Computed values

With PBE0-D3(BJ)/SMD//B3LYP-D4, we obtain for the aqueous cleavage of the Si-Si bond of SiF-Si at a corner of a ten-atom cage cut from silicon and capped with H, as on a (111) face (a cluster model of silicon) by NH2O⁻ (3 further explicit waters, etchant at 1 mol/L, associative path) (remark: this method missed its lab check) a Gibbs energy barrier at 25 °C (largest rise from the reactants or any minimum reached first) of 57.5 kJ/mol and a log10 of the Eyring rate per bond in s⁻¹ (25 °C, 1 mol/L of etchant) of 2.7.

Calculations on hydrolysis by water of the Si-Si bond of SiH<sub>3</sub>-SiH<sub>3</sub> in aqueous solution (cluster model of silicon) (2 additional explicit water molecules, pure water, direct pathway without an adduct, not the lowest path found) with DLPNO-CCSD(T)/CBS//B3LYP-D4 plus ωB97M-V/SMD solvation (remark: this method missed its lab check) yield a Gibbs energy barrier at 25 °C (largest rise from the reactants or any minimum reached first) of 170.3 kJ/mol.

With ωB97M-V/C-PCM//B3LYP-D4, we obtain for the aqueous oxidation of the Si-H bond of SiH(SiH3)2-H (a cluster model of silicon) by H2O2 (2 further explicit waters, etchant at 1 mol/L, an alternative to the lowest path found, one-step oxidation) (remark: this method missed its lab check; a closed shell was kept, though an open one is lower; probably too high, as this functional overestimates saddles with a long O-O bond) a Gibbs energy barrier at 25 °C (largest rise from the reactants or any minimum reached first) of 184.7 kJ/mol.

With r²SCAN-D4/SMD//B3LYP-D4, we obtain for Si-H bond cleavage in SiH(SiH<sub>3</sub>)<sub>2</sub>-H (Si cluster model) by aqueous HF (no extra explicit waters, [etchant] = 1 mol/L, direct path with no adduct formed) (remark: this method missed its lab check) a Gibbs energy barrier at 25 °C (largest rise from the reactants or any minimum reached first) of 157.4 kJ/mol and a log10 of the Eyring rate per bond in s⁻¹ (25 °C, 1 mol/L of etchant) of -14.8.

With ωB97M-V/C-PCM//B3LYP-D4, we obtain for the aqueous cleavage of the Si-O bond of Si(OH)3-OSi(NH2)3 (a cluster model of silicon oxynitride) by OH⁻ (3 further explicit waters, etchant at 1 mol/L, associative path) (remark: this method missed its lab check) a Gibbs energy barrier at 25 °C (largest rise from the reactants or any minimum reached first) of 56.0 kJ/mol and a log10 of the Eyring rate per bond in s⁻¹ (25 °C, 1 mol/L of etchant) of 3.0.

With ωB97M-V/SMD//B3LYP-D4, we obtain for hydrolytic Si–Si scission of Si(OH)<sub>3</sub>-Si(SiH<sub>3</sub>)<sub>2</sub>GeH<sub>3</sub>, a cluster model for SiGe, in water (+3 explicit H2O, pure H2O, associative, not the lowest path found) (remark: this method missed its lab check) a Gibbs energy barrier at 25 °C (largest rise from the reactants or any minimum reached first) of 79.5 kJ/mol.

Calculations on Si-O scission by HF(aq) in Si(OH)<sub>3</sub>-OTi(OH)<sub>3</sub> (Ti silicate cluster) (3 extra explicit H2O, [etchant] = 1 M, associative pathway) with r²SCAN-D4/SMD//B3LYP-D4 (remark: this method missed its lab check; the metal has fewer neighbors than in many solids, so may react far more easily than its film; the metal may hold too few waters; forms with a further bridge, which can be much lower, were left out) yield a Gibbs energy barrier at 25 °C (largest rise from the reactants or any minimum reached first) of 42.5 kJ/mol and a log10 of the Eyring rate per bond in s⁻¹ (25 °C, 1 mol/L of etchant) of 5.3.

Calculations on the aqueous hydrolysis by water of the Y-O bond in the yttrium silicate cluster model Y(OH)<sub>2</sub>(H<sub>2</sub>O)-OSi(OH)<sub>3</sub> (neat H₂O, hydrolytic route, 3 added explicit H₂O) with LC-ωPBE-D3(BJ)/SMD//B3LYP-D4 (remark: this method missed its lab check; the metal has fewer neighbors than in many solids, so may react far more easily than its film; the metal may hold too few waters; ωB97M-V's barriers on metals are below measured ones; forms with a further bridge, which can be much lower, were left out) yield a Gibbs energy barrier at 25 °C (largest rise from the reactants or any minimum reached first) of 30.1 kJ/mol and a log10 of the Eyring rate per bond in s⁻¹ (25 °C, in pure water) of 7.5.

Calculations on F⁻-induced Si-O bond rupture with NH<sub>4</sub>⁺ present in the Si(OSiH<sub>3</sub>)<sub>3</sub>-OSiH<sub>3</sub> cluster model of SiO<sub>2</sub> in aqueous media (microsolvated by 3 additional H2O, c(preassociated etchant) = 1 mol/L, associative path) with LC-ωPBE-D3(BJ)/SMD//B3LYP-D4 (remark: this method missed its lab check) yield a Gibbs energy barrier at 25 °C (largest rise from the reactants or any minimum reached first) of 83.0 kJ/mol and a log10 of the Eyring rate per bond in s⁻¹ (25 °C, 1 mol/L of preassociated etchant) of -1.8.

Calculations on the wet chemical oxidation of the Si-Ge bond in SiGe (cluster model SiH<sub>3</sub>-GeH<sub>3</sub>) by ClO⁻ in water (3 addl. explicit H2O, 1 M etchant, alt. path (not lowest found), stepwise oxidation) with ωB97M-V/C-PCM//B3LYP-D4 (remark: this method missed its lab check; the vibrations don't confirm a saddle; only the oxidant's O transfer was searched, and its Cl transfer may be much faster; ωB97M-V's barriers for Ge and SiGe are far above those from measured etch rates) yield a Gibbs energy barrier at 25 °C (largest rise from the reactants or any minimum reached first) of 57.3 kJ/mol.

Calculations on the aqueous-phase hydrolysis of the Sn-O linkage by H<sub>3</sub>O⁺ in the Sn(OH)<sub>3</sub>-OSn(OH)<sub>3</sub> cluster representing SnO<sub>2</sub> (hydrolysis in 1 M etchant with 3 extra explicit solvent waters) with ωB97M-V/SMD//B3LYP-D4 (remark: this method missed its lab check; the metal has fewer neighbors than in many solids, so may react far more easily than its film; the metal may hold too few waters; ωB97M-V's barriers on metals are below measured ones; forms with a further bridge, which can be much lower, were left out) yield a Gibbs energy barrier at 25 °C (largest rise from the reactants or any minimum reached first) of 48.9 kJ/mol and a log10 of the Eyring rate per bond in s⁻¹ (25 °C, 1 mol/L of etchant) of 4.2.

With LC-ωPBE-D3(BJ)/SMD//B3LYP-D4, we obtain for hydrolysis of Si(OH)<sub>3</sub>–OSi(OSiH<sub>3</sub>)<sub>3</sub> (a cluster mimicking SiO<sub>2</sub>) at the Si–O bond promoted by H<sub>3</sub>PO<sub>4</sub>(aq) (3 additional explicit H₂O, etchant at 1 mol L⁻¹, alternative pathway (associative) rather than the lowest found) (remark: this method missed its lab check) a Gibbs energy barrier at 25 °C (largest rise from the reactants or any minimum reached first) of 64.3 kJ/mol.

With ωB97M-V/C-PCM//B3LYP-D4, we obtain for the aqueous cleavage of the Si-O bond of Si(C6H5)(OH)2-OSiH3 (a cluster model of a low-k film or a silane's monolayer) by H3PO4 (3 further explicit waters, etchant at 1 mol/L, an alternative to the lowest path found, associative path) (remark: this method missed its lab check) a Gibbs energy barrier at 25 °C (largest rise from the reactants or any minimum reached first) of 84.0 kJ/mol.

With ωB97M-V/SMD//B3LYP-D4, we obtain for the breaking of the Ge-Si bond in a cluster model of SiGe, Ge(SiH<sub>3</sub>)(OH)<sub>2</sub>-SiH<sub>3</sub>, on reaction with HF<sub>2</sub>⁻ in the aqueous phase (6 extra explicit H2O, [etchant] = 1 M, associative pathway) (remark: this method missed its lab check; ωB97M-V's barriers for Ge and SiGe are far above those from measured etch rates) a Gibbs energy barrier at 25 °C (largest rise from the reactants or any minimum reached first) of 140.1 kJ/mol, a log10 of the Eyring rate per bond in s⁻¹ (25 °C, 1 mol/L of etchant) of -11.8 and a log10 of the second-order Eyring rate constant per bond in L mol⁻¹ s⁻¹ (25 °C, dilute limit) of -11.8.

Calculations on hydrolytic cleavage of the silicon–oxygen bond of the SiO<sub>2</sub> model compound Si(OH)<sub>3</sub>-OSi(OH)<sub>3</sub> by H2O in an aqueous medium (6 additional explicit water molecules, pure water, associative mechanism) with LC-ωPBE-D3(BJ)/SMD//B3LYP-D4 (remark: this method missed its lab check) yield a Gibbs energy barrier at 25 °C (largest rise from the reactants or any minimum reached first) of 75.0 kJ/mol and a log10 of the Eyring rate per bond in s⁻¹ (25 °C, in pure water) of -0.3.

Calculations on the reaction in which aqueous peracetic acid oxidizes the silicon–hydrogen bond of the SiH(GeH<sub>3</sub>)<sub>2</sub>-H cluster model for SiGe (+3 explicit H2O, 1 M etchant, 1-step oxidation) with r²SCAN-D4/SMD//B3LYP-D4 (remark: this method missed its lab check; another saddle is lower in this method) yield a Gibbs energy barrier at 25 °C (largest rise from the reactants or any minimum reached first) of 86.5 kJ/mol and a log10 of the Eyring rate per bond in s⁻¹ (25 °C, 1 mol/L of etchant) of -2.4.

Calculations on the aqueous-phase hydrolysis of the Si-O linkage by H<sub>3</sub>O⁺ in the Si(GeH<sub>3</sub>)<sub>3</sub>-OH cluster representing SiGe (3 extra explicit H2O, [etchant] = 1 M, associative pathway) with ωB97M-V/SMD//B3LYP-D4 (remark: this method missed its lab check; probably too high, as the hydronium must stay beside the bond) yield a Gibbs energy barrier at 25 °C (largest rise from the reactants or any minimum reached first) of 61.8 kJ/mol, a log10 of the Eyring rate per bond in s⁻¹ (25 °C, 1 mol/L of etchant) of 2.0 and a log10 of the second-order Eyring rate constant per bond in L mol⁻¹ s⁻¹ (25 °C, dilute limit) of 2.0.

With r²SCAN-D4/SMD//B3LYP-D4, we obtain for NH<sub>2</sub>OH-induced Ta-O bond rupture in the TaO(OH)<sub>2</sub>-OTaO(OH)<sub>2</sub> cluster model of Ta<sub>2</sub>O<sub>5</sub> in aqueous media with the reagent's O as the donor atom (3 extra explicit H2O, [etchant] = 1 M, incoming ligand coordinates to the metal first) (remark: this method missed its lab check; the metal has fewer neighbors than in many solids, so may react far more easily than its film; the metal may hold too few waters; ωB97M-V's barriers on metals are below measured ones; forms with a further bridge, which can be much lower, were left out) a Gibbs energy barrier at 25 °C (largest rise from the reactants or any minimum reached first) of 61.2 kJ/mol and a log10 of the Eyring rate per bond in s⁻¹ (25 °C, 1 mol/L of etchant) of 2.1.

With r²SCAN-D4/SMD//B3LYP-D4, we obtain for Ge–Ge bond oxidation in Ge(OH)<sub>2</sub>F-GeH<sub>3</sub> (a germanium cluster model) by H<sub>2</sub>O<sub>2</sub> in aqueous solution (3 addl. explicit H2O, 1 M etchant, alt. path (not lowest found), stepwise oxidation) (remark: this method missed its lab check; ωB97M-V's barriers for Ge and SiGe are far above those from measured etch rates) a Gibbs energy barrier at 25 °C (largest rise from the reactants or any minimum reached first) of 64.3 kJ/mol.

Calculations on the aqueous oxidation of the Ge-Ge bond of Ge(GeH3)3-GeH3 (a cluster model of germanium) by ClO⁻ (3 further explicit waters, etchant at 1 mol/L, one-step oxidation) with PBE0-D3(BJ)/SMD//B3LYP-D4 (remark: this method missed its lab check; only the oxidant's O transfer was searched, and its Cl transfer may be much faster; ωB97M-V's barriers for Ge and SiGe are far above those from measured etch rates) yield a Gibbs energy barrier at 25 °C (largest rise from the reactants or any minimum reached first) of 101.5 kJ/mol and a log10 of the Eyring rate per bond in s⁻¹ (25 °C, 1 mol/L of etchant) of -5.0.

Calculations on the reaction in which H<sub>2</sub>SO<sub>5</sub> in water oxidizes the germanium–silicon bond of the SiGe model cluster GeH(SiH<sub>3</sub>)<sub>2</sub>-SiH<sub>3</sub> (microsolvated by 3 additional waters, 1 M etchant with its components preassociated, oxidation in a single step) with ωB97M-V/SMD//B3LYP-D4 (remark: this method missed its lab check; probably too high, as this functional overestimates saddles with a long O-O bond; ωB97M-V's barriers for Ge and SiGe are far above those from measured etch rates) yield a Gibbs energy barrier at 25 °C (largest rise from the reactants or any minimum reached first) of 134.3 kJ/mol and a log10 of the Eyring rate per bond in s⁻¹ (25 °C, 1 mol/L of preassociated etchant) of -10.7.

With DLPNO-CCSD(T)/CBS//B3LYP-D4 plus ωB97M-V/SMD solvation, we obtain for the aqueous cleavage of the Si-N bond of Si(NH2)2(OH)-NHSiH3 (a cluster model of silicon nitride) by H3PO4 (3 further explicit waters, etchant at 1 mol/L, associative path) (remark: this method missed its lab check; probably overstates the barrier, as another protonated group would leave first; ωB97M-V's Si-N barriers are far below those from measured etch rates) a Gibbs energy barrier at 25 °C (largest rise from the reactants or any minimum reached first) of 65.7 kJ/mol and a log10 of the Eyring rate per bond in s⁻¹ (25 °C, 1 mol/L of etchant) of 1.3.

Calculations on the aqueous cleavage of the Si-O bond of Si(CH3)F2-OSiH3 (a cluster model of a low-k organosilicate) by F⁻ (3 further explicit waters, etchant at 1 mol/L, associative path) with DLPNO-CCSD(T)/CBS//B3LYP-D4 plus ωB97M-V/SMD solvation (remark: this method missed its lab check; rough, as its top isn't a saddle) yield a Gibbs energy barrier at 25 °C (largest rise from the reactants or any minimum reached first) of 76.8 kJ/mol and a log10 of the Eyring rate per bond in s⁻¹ (25 °C, 1 mol/L of etchant) of -0.7.

With ωB97M-V/C-PCM//B3LYP-D4, we obtain for HBr-mediated Ga–As bond scission in the GaAs model cluster GaCl<sub>2</sub>(H<sub>2</sub>O)-AsH<sub>2</sub> in water (via initial addition of the incoming ligand to the metal, 1 M etchant as a preformed complex, 3 added explicit waters) (remark: this method missed its lab check; the metal has fewer neighbors than in many solids, so may react far more easily than its film; the metal may hold too few waters; ωB97M-V's barriers on metals are below measured ones) a Gibbs energy barrier at 25 °C (largest rise from the reactants or any minimum reached first) of 48.7 kJ/mol and a log10 of the Eyring rate per bond in s⁻¹ (25 °C, 1 mol/L of preassociated etchant) of 4.3.